{"formula": "Sc3Co2Pd4Sn3", "sg": "I4/mmm", "case": "double counting: fixed, bands: r2scan, kelvin: 600", "xc": "r²SCAN+DMFT at 600 K with a fixed double counting, paramagnetic", "paramagnetic DMFT band gap [eV]": 0.0, "DMFT long-time local moment along one axis in the paramagnetic state, maximum over sites [μ_B]": 0.68, "largest equal-time local moment along one axis in DMFT [μ_B]": 1.47}
{"formula": "antifluorite Rh2As", "xc": "DFT (r2SCAN)", "magnetic moment per atom [μB/atom]": 0.00}
{"formula": "monoclinic CoBi2Te5", "sg": "C2", "xc": "r²SCAN+rVV10", "volume per atom [A^3/atom]": 31.2}
{"formula": "orthorhombic AlCoBeO4", "sg": "Pnma", "xc": "r²SCAN+U", "rigidity modulus [GPa]": 158, "Young's modulus (Y) [GPa]": 391}
{"formula": "orthorhombic ZnRhTa", "sg": "Cmcm", "xc": "DFT (r2SCAN)", "volume per atom [A^3/atom]": 14.9}
{"formula": "monoclinic Nb2HfO5", "sg": "P21/c", "xc": "DFT (r2SCAN)", "ρ_calc [g cm⁻³]": 8.21, "signed distance to the hull of all other phases (positive above) [meV per atom]": 33, "crystal binding energy relative to isolated atoms [eV per atom]": 7.19, "total DOS at the Fermi energy [per eV per atom]": 0.12}
{"formula": "NdHfAl2", "sg": "P-3m1", "xc": "DFT (r2SCAN)", "formation energy per atom [eV per atom]": -0.42}
{"formula": "monoclinic Y5Sb3O14", "sg": "Pm", "xc": "hybrid DFT (HSE06)", "calculated Eg^dir [eV]": 4.14, "calculated band gap including spin-orbit coupling [eV]": 3.76}
{"formula": "monoclinic Cu2Nb2B", "sg": "C2/m", "xc": "DFT (r2SCAN)", "magnetic moment per atom [μB/atom]": 0.00}
{"formula": "MnGeS3", "sg": "P-1", "xc": "r²SCAN+rVV10", "ρ_calc [g cm⁻³]": 3.45, "crystal binding energy relative to isolated atoms [eV per atom]": 3.99}
{"formula": "Sr2NiGa5Si", "sg": "Cmcm", "xc": "DFT (r2SCAN)", "ρ_calc [g cm⁻³]": 5.64, "signed distance to the hull of all other phases (positive above) [meV per atom]": 40, "crystal binding energy relative to isolated atoms [eV per atom]": 3.51, "total DOS at the Fermi energy [per eV per atom]": 0.35}
{"formula": "monoclinic Hf2ZnCaN4", "sg": "Cm", "xc": "DFT (r2SCAN)", "volume per atom [A^3/atom]": 12.5}
{"formula": "Mo3Fe2SiC", "sg": "Fd-3m", "xc": "DFT (r2SCAN)", "formation energy per atom [eV per atom]": -0.27}
{"formula": "hexagonal HgNaP", "sg": "P63/mmc", "xc": "DFT (r2SCAN)", "volume per atom [A^3/atom]": 23.0}
{"formula": "hexagonal GaCr3Ti3Ge2", "sg": "P-62m", "case": "double counting: fixed, bands: pbesol, kelvin: 600", "xc": "PBEsol+DMFT at 600 K with a fixed double counting, paramagnetic", "paramagnetic DMFT band gap [eV]": 0.0, "DMFT mass renormalization": 2.76, "γ per formula unit (DMFT) [mJ/(mol K²)]": 116.6, "DMFT local moment m_loc on long timescales [μ_B]": 1.73, "DMFT local moment μ_loc (instantaneous) [μ_B]": 2.65}
{"formula": "tetragonal Zr3As", "sg": "I4/mmm", "xc": "DFT (r2SCAN)", "largest atomic magnetic moment [μ_B]": 0.29, "magnetization [T]": 0.10, "absolute spin polarisation at the Fermi level [%]": 28, "energy of the lowest non-ferromagnetic order relative to the ferromagnetic state [meV per magnetic atom]": 6.5}